| Formula | Space group | Case | Functional | Remark | Result | experiment |
|---|---|---|---|---|---|---|
| Ca2O8Ru3 | C2/m | - | HSE06 | doubtful: the cell isn't fully relaxed | mean atomic volume 12 A^3/atom | - |
| Al3Mn4Ti2 | P-3m1 | - | PET-OMat-S (machine-learned potential) | - | E_form -0.3 eV atom⁻¹ | - |
| Pb7Se3Te4 | R-3m | R-3m order with 43% unlike pairs | r2SCAN | doubtful | hole effective mass m_h* harmonically averaged over directions 0.137 m_e | - |
| S | C2/c | at 8 GPa | PBEsol0 | - | calculated E_gap 3.2 eV | S (Fddd) at ambient pressure: band gap 2.5 eV |
| AsGaIn5Sb5 | P3m1 | - | vdW-DF2 | - | mean atomic volume 38 A^3/atom | - |
| BCCo2 | P-6m2 | - | SevenNet-l3i5 (machine-learned potential) | - | K_0 438 GPa | - |
| WSi2 | Pnma | +1.6% biaxial strain in the (001) plane, other dimensions held | r2SCAN+rVV10 | - | calculated E_gap 0.0 eV | WSi2 (hexagonal, P6222): band gap 0.4 eV (film, thermal gap from intrinsic region above 800 K, metastable phase, sheet resistivity vs temperature) |
| NiTe | I4/m | - | optB88-vdW | - | calculated E_gap 0.0 eV | - |
| CdMnSe2 | Cm | -1.6% biaxial strain in the (001) plane | PBEsol | - | magnetization M 0.0 μ_B/atom | - |
| Fe2PdTi3 | P4/mmm | - | SG4 | - | K_0 192 GPa | - |
| Nd2CN2O2 | P-3m1 | - | PBEsol+SOC | - | largest on-site spin moment 2.792 Bohr magnetons; maximum absolute local orbital moment 1.807 Bohr magnetons | - |
| Al3GaMn3O12Y | R-3 | spins up-up-down | HSE06 | - | magnetization M 0.2 μ_B/atom | - |
| C4H8CuN2O4 | P21/c | at 6 GPa | MVS | - | magnetization M 0.1 μ_B/atom | - |
| Li4S4Sn | I-42m | - | PET-OMAD-S (machine-learned potential) | - | shear modulus (VRH average) 11.45 GPa; isotropic Young's modulus in the Voigt–Reuss–Hill (VRH) scheme 29.09 GPa; elastic stiffness c11 54.51 GPa; elastic stiffness c12 15.24 GPa; elastic stiffness c13 16.20 GPa; elastic stiffness c33 17.63 GPa | - |
| C3H20N4S10 | Fmm2 | at 0.5 GPa | MACE-MPA-0+D3(BJ) (machine-learned potential) | without LO-TO splitting | highest optical phonon frequency at Γ 3124 1/cm | - |
| Bi3Co2La9Ni | P-3m1 | - | PBEsol | doubtful: the cells may differ in a second way, such as a distortion that only some of them made, so their differences needn't come from the stated change | density of states N(E) averaged over approximately E_F ± 0.4 eV 0.970 states/eV per atom | - |
| Ni3Sn2In | Cmcm | - | SCAN | doubtful: it includes the strain energy of another functional's geometry | E_form -0.2 eV atom⁻¹ | - |
| C11H12FIN4O3 | P1 | at 0.5 GPa | LDA | - | calculated smallest valence-to-conduction band gap at the same k-point 2.946 eV | - |
| GaHgIr2 | Fm-3m | - | r2SCAN | - | mean atomic volume 16 A^3/atom | - |
| CaO3Sn | P4/mbm | on the lattice of CaZrO3 | r2SCAN | - | onset of the high-absorption region (α ≥ 10/μm) 3.965 eV; spectral reflectance at 589 nm 11.83 %; refractive index n (λ = 589 nm) 2.049; imaginary part of the refractive index at 589 nm 0.000; refractive index n (λ = 193 nm) 2.472; imaginary part of the refractive index at 193 nm 0.639 | - |
| O6ScSr2Ta | P4/mmm | +0.5% uniaxial strain along [001] | PBEsol | - | calculated E_gap 1.4 eV | - |
| Al4GaSiY2 | Amm2 | +1.5% biaxial strain in the (001) plane, other dimensions held | PBEsol | doubtful | strain energy 4.310 meV atom⁻¹ | - |
| Ba4Ge4MgSr3 | Pm | +0.75% biaxial strain in the (001) plane | HSE06 | - | mean atomic volume 35 A^3/atom | - |
| Cu2S4VZn | I-4 | - | r2SCAN | - | E_form -0.7 eV atom⁻¹ | - |